First-principles data

one HF molecule on free-standing monolayer h-BN with a pyrene-shaped 16-atom pore (four fused rings) whose 10 edge atoms are each terminated by one H, the relaxed defect's two sides differ, and one is called the upper, in its physisorption well on the upper side on the way in
functional: HSE06-D3(BJ) on r²SCAN+rVV10 geometries
computed gap between the filled and empty levels at Γ (in a periodic sheet of 122 atoms): 5.65 eV

monoclinic HfO2 (P21/c), W incorporated on the Hf sublattice adjacent to Si incorporated on the Hf sublattice, μ_tot(q = +3) = 1 μB, μ_tot(q = +2) = 0 μB
functional: DD-r²SCAN
remark: the same atoms are lower as another defect; the host itself traps this carrier about as well
transition level above valence band (+3/+2): 0.69 eV
transition level below conduction band (+3/+2): 5.89 eV

amorphous In-Ga oxide (In:Ga = 1:5), Ga atom (bonded to 5 O at 1.90 to 1.98 Å), defect-free, quenched sample 6
functional: LAK on r²SCAN geometries
remark: such values missed their lab check; a learned potential made the glass
quadrupole coupling C_Q of ⁷¹Ga: 13.0 MHz

a-In–Ga–Zn–O with cation ratio In:Ga:Zn = 2:3:1, O atom (bonded to 1 In, 2 Ga and 1 Zn; 3.13 Å from the defect) at an O vacancy holding one H (charge +1; as H on metal; the missing O was bonded to 1 In and 2 Ga; nearest metals Ga at 1.6 Å, In at 2.5 Å, Ga at 2.8 Å, Ga at 2.8 Å and In at 3.2 Å)
functional: r2SCAN
remark: not checked against measurements; a learned potential made the glass; includes a lasting rearrangement of the glass; without the cell's charged background, about 0.2 eV higher per unit of positive charge; with the core hole its sign may differ
initial-state O 1s binding-energy shift (relative to its element's mean in the defect-free film): 1.09 eV
initial-state O 1s binding-energy shift (relative to the same atom without the defect): 0.09 eV

Co (Fm-3m), unsupported nanowire of diameter 0.83 nm with its axis along [111], made, 31 atoms per period
functional: RPBE on rescaled PBEsol geometries
remark: a lower magnetic state may have been missed
density of states at the Fermi level: 0.908 states/(eV atom)

TiSi2O6 in non-crystalline form, one NH3 molecule, at one cell's bottleneck, in a ring of 5 Ti, 7 Si and 12 O atoms, centred 1.95 Å from the nearest atom of the undisturbed glass, closest contact H to O 2.20 Å
functional: transition-state theory on r²SCAN+rVV10
remark: not checked against measurements; a learned potential made the glass; may hold only below about 10^-7 Pa; a lower path may be missing; uncertain by an order of magnitude or more; a real film may be far more permeable
log10 of the permeability in mol/(m s Pa) (that cell's, dilute gas, 25 °C): -17.4

theta-Al2O3, N incorporated on the O sublattice adjacent to F incorporated on the O sublattice, charge -1, spin 1/2, on the O site with 3 Al at a mean 1.83 Å and the O site with 4 Al at a mean 1.93 Å, about C1 symmetry, nucleus: Al with 3 O at 1.77 to 1.80 Å and 1 F at 1.82 Å, with the most spin
functional: PBEsol on HSE06 geometries
remark: this charge is never the stable one
quadrupole coupling eQVzz/h of ²⁷Al: 7.97 MHz
net spin on the atom (in its Voronoi cell): 0.220 electrons

zinc-blende CdTe, Ru incorporated on the Cd sublattice, μ_tot(q = +2) = 0 μB, μ_tot(q = +1) = 1 μB
functional: HISS
remark: this method missed its lab check
transition level above valence band (+2/+1): 0.11 eV
transition level below conduction band (+2/+1): 1.74 eV

rock-salt AlN co-doped with 25 at.% Zn and 25 at.% Ge (cation basis), unstressed, disorder represented by a single Al24Zn12Ge12N48 quasirandom cell
functional: LDA
remark: not checked against measurements
lattice constant a: 4.112 Å

[Fe(CN)2(H2O)4]⁺(aq), octahedral, doublet, ligand bound by 2 C; ligand, in any protonation state: cyanide
functional: B3LYP-D4/C-PCM with 12 explicit outer waters
mean bond length from Fe to the ligand's C: 1.928 Å
mean bond length from Fe to water: 1.954 Å
number of hydrogen bonds donated to the outer waters: 8
number of hydrogen bonds accepted from the outer waters: 2

ordered In0.5Al0.5P (P-4m2), Ge incorporated on the In sublattice
functional: r2SCAN
unpaired electrons (charge +1): 0.0
unpaired electrons (charge 0): 1

hydroxyl-covered β-Ga2O3(010) slab with 5.8 terminal and 5.8 bridging OH per nm² of surface, C atom (in C9H21O3Ti; bonded to H, O and 2 C; C-O 1.41 Å, C-C 1.52 Å) of the adsorbed product of the step O-H* + Ti(OiPr)4 → O-Ti(OiPr)3* + iPrOH, adsorbate coverage of 0.73 per nm²
functional: HSE06 ΔSCF on r²SCAN+rVV10 geometries
remark: its lab check passed, but had no case like this; the product may have lower forms
core-level C 1s binding energy (from the vacuum level of the adsorbate-free surface, calibrated to one measured line): 292.07 eV

amorphous gallium zinc oxide with an atomic Ga:Zn ratio of 1:5, O atom (bonded to 5 Zn at 1.95 to 2.21 Å), pristine, quenched model 3
functional: r²SCAN with semicore states
remark: such values missed their lab check; a learned potential made the glass
quadrupole coupling C_Q of ¹⁷O: 3.23 MHz

cubic diamond (C), substitutional Mg atom adjacent to a substitutional Al atom, q = +1, S = 1, approx. C3v
functional: HSE06
remark: such values missed their lab check; not corrected for spin contamination
zero-field splitting D (spin-spin part only): 2424 MHz
size of the zero-field splitting E (spin-spin part only): 0.00 MHz

gas-phase ligand exchange Sb(N(CH3)2)3 + AlH3 → SbH(N(CH3)2)2 + AlH2(N(CH3)2)
functional: ωB97M-V//ωB97X-D3(BJ)
remark: not checked against measurements
activation enthalpy at 298 K (from separated reactants, singlet path): -82.5 kJ/mol

Si dangling bond backed by C_2O in the interface region of SiO2 on the 3C-SiC(001) substrate, 0.8 Å into the 3C-SiC from interface 2
functional: r2SCAN
remark: one site in one model; the same calculation in HSE06 failed its lab check
effective correlation energy U (charge 0): 1.14 eV

bixbyite Y2O3, H interstitial adjacent to Hf incorporated on the Y sublattice, charge state -1, total spin 1/2, Y site with CN = 6 (avg. Y–O 2.28 Å), point group ≈ C1
functional: DD-PBE0 on HSE06 geometries
net spin on all the H atoms: 0.00 electrons
net spin on all the Hf atoms: 0.00 electrons
net spin on all the O atoms: 0.38 electrons
net spin on all the Y atoms: 0.61 electrons

bare monoclinic ZrO2(001), Si atom (in C3H9Si; bonded to 3 C, and to O of the surface) of reacted SiMe3Cl (split into C3H9Si (on O) and Cl (on Zr)), coverage 0.93 per nm²
functional: r²SCAN ΔSCF on r²SCAN+rVV10 geometries
remark: not checked against measurements; the surface is metastable, as it has a lower form; other products may be lower
core-level Si 2p3/2 binding-energy shift (relative to Si bonded to 3 C and Cl in gaseous SiMe3Cl): -0.89 eV
initial-state part of the Si 2p3/2 shift (relative to Si bonded to 3 C and Cl in gaseous SiMe3Cl): 0.13 eV
final-state (screening) part of the Si 2p3/2 shift (relative to Si bonded to 3 C and Cl in gaseous SiMe3Cl): -1.02 eV

one-layer-thick 2D WS2, one impact of a neutral 15 eV Ar atom, along the surface normal, aimed 0.1 Å off the outermost atom (S), line of flight 0.10 Å from S at the top and 1.73 Å from W 1.6 Å down from the top, substrate at 0 K, depths positive below the host's highest atom, negative above
functional: r²SCAN molecular dynamics
remark: one trajectory, not a mean
distance from the projectile to its nearest atom (at 81.5 fs): 2.44 Å
distance from the projectile to its nearest atom (at 96.8 fs): 2.97 Å
distance from the projectile to its nearest atom (at 110.6 fs): 3.74 Å

MgO (Fm-3m), Co incorporated on the Mg sublattice, total magnetic moment 0 μB for q = +1 and 1 μB for q = 0, metastable configuration at q = 0
functional: r2SCAN
remark: the spin is unsure; a lower electronic state was found; a real capture probably passes through an excited state; from an extrapolated curve; such barriers missed their lab check, and real ones can be far lower
classical capture barrier from the configuration-coordinate curves (electron capture at charge +1): 0.64 eV

transition state of the gas-phase protolysis Ru(MeCp)2 + N2H4 → Ru(NH2NH)(MeCp) + MeCpH, singlet path; MeCpH: 1-methylcyclopentadiene
functional: ωB97X-D3(BJ)
H-C distance (forming bond): 1.41 Å
H-C Mayer bond order (forming bond): 0.53

Hf hopping along the Cu/TiN coincidence interface (Cu(111) ∥ TiN(111), N-terminated), coincidence-site match of 4:3 surface cells, θ = 30°, TiN strain -2.4%, -2.4%
functional: PBEsol
remark: the same calculation in r2SCAN missed its lab check; an idealized interface
energy of the substitutional Hf above the most stable state of Hf there: 0.00 eV
energy of the pair of substitutional Hf and a vacancy on Cu sites above the most stable state of Hf there: 0.04 eV
energy of the Hf interstitial or interstitialcy above the most stable state of Hf there: 2.61 eV

hydroxylated anatase TiO2(001), with 4.7 terminal OH per nm², C atom (bonded to 3 H and Ga; one of 3 alike) of intact adsorbed GaMe3, coverage 0.78 per nm²
functional: r²SCAN+rVV10
remark: the real surface's full reconstruction is left out
shortest bond length C-H: 1.09 Å
longest bond length C-H: 1.10 Å
bond length C-Ga: 1.98 Å
height above the adsorbate-free surface's top heavy atom: 2.6 Å

(La, Sb) co-doped rutile TiO2 with 1 La and 1 Sb on Ti sites in 16 formula units, lowest in energy of the arrangements tried, relaxed to σ_ij = 0, P1 space group, indexed on the ideal rutile cell with a ≤ b
functional: LDA
remark: the same calculation in PBEsol on the r2SCAN+rVV10 structure missed its lab check; the rutile cell is partly reconstructed; the rutile cell can't hold a distortion that may lower it
optical permittivity along a: 6.79
optical permittivity along b: 6.82
optical permittivity along c: 7.86